Ga2AlIn5N8 [P1] / HSE06 hybrid DFT (remark: doubtful: it includes the strain energy of another functional's geometry) / mixing energy relative to GaAl$_3$N$_4$ and GaIn$_3$N$_4$ in the Pmn21 structure: 14.94 meV per atom
tetragonal ordered Ba$_{0.75}$Sr$_{0.25}$ClBr [I4mm] / TPSS (remark: doubtful: it includes the strain energy of another functional's geometry) / mixing energy relative to SrClBr and BaClBr in the P4/nmm structure: 3.842 meV per atom
tetragonal La$_2$FeAlO$_6$ [I4/m], +1.5% biaxial strain in the (001) plane / SevenNet-0 (machine-learned potential) (remark: not the ground state) / lowest optical phonon frequency at Γ (imaginary shown as negative): -118.1 cm-1
cubic lithium hexafluorotantalate (LiTaF$_6$) [Fm$\bar{3}$m] / HSE06 hybrid DFT / theoretical band gap: 8.55 eV
davemaoite (calcium metasilicate) [Pm$\bar{3}$m], +1% uniaxial strain along [001] / rigid-ion Morse (force field) (remark: without LO-TO splitting) / highest phonon wavenumber at q = 0 (without LO–TO splitting): 828 cm-1
orthorhombic Ta$_2$PtPd [Cmmm] / DFT-LDA / atomic volume: 15.6 Å³/atom
LiInTe2 [P-3m1], -1.5% uniaxial strain along [11-20] / DFT-LDA / theoretical band gap: 0.00 eV [experiment: unstrained LiInTe2 (tetragonal, I-42d): band gap = 1.5 eV (direct)]
rhombohedral CuGePTe [R3m] / DFT (PBEsol) / near-Fermi-level density of states (DOS, window half-width ≈ 0.2 eV): 0.325 states/eV per atom / average electron speed at the Fermi level: 4.477 10⁵ m/s / Hill-averaged shear modulus G$_H$: 14.66 GPa / aggregate Young's modulus Y (VRH): 41.04 GPa / stiffness matrix element C11: 80.95 GPa / stiffness matrix element C12: 69.83 GPa
rhombohedral Ca$_2$AuO$_2$Cl [R$\bar{3}$m], on the lattice of Ca2AuO2Br / HSE06 hybrid DFT / theoretical minimum direct band gap: 4.199 eV
tetragonal MgNb$_2$Ni$_3$ [P4/mmm] / DFT (PBEsol) / stiffness matrix element C33: 222.8 GPa / stiffness matrix element C44: 100.3 GPa / Poisson's ratio ν$_H$ in the Hill approximation: 0.329 / polycrystalline P-wave velocity: 5.517 km/s / isotropic aggregate V$_S$: 2.787 km/s / elastic Debye temperature θ$_D$: 388.7 K
trigonal Co$_5$Pd [P$\bar{3}$m1] / DFT (PBEsol) (remark: without LO-TO splitting) / highest phonon wavenumber at q = 0 (without LO–TO splitting): 281 cm-1
GeSi8C [R3m] / HSE06 hybrid DFT / theoretical band gap: 0.00 eV
orthorhombic lanthanum iodide (LaI$_3$) [Cmcm] / optB86b-vdW / formation energy per atom: -1.96 eV atom⁻¹ [experiment: formation enthalpy = -700 kJ/mol (orthorhombic)]
orthorhombic Au$_3$Si [Pmm2] / mBEEF / near-Fermi-level density of states (DOS, window half-width ≈ 0.2 eV): 0.280 states/eV per atom / average electron speed at the Fermi level: 9.907 10⁵ m/s
rhombohedral YZr$_3$Al$_8$ [R3m] / r2SCAN+SOC / near-Fermi-level density of states (DOS, window half-width ≈ 0.4 eV): 0.367 states/eV per atom
monoclinic Pd$_4$Ni [C2/m] / SevenNet-0 (machine-learned potential) / atomic volume: 14.7 Å³/atom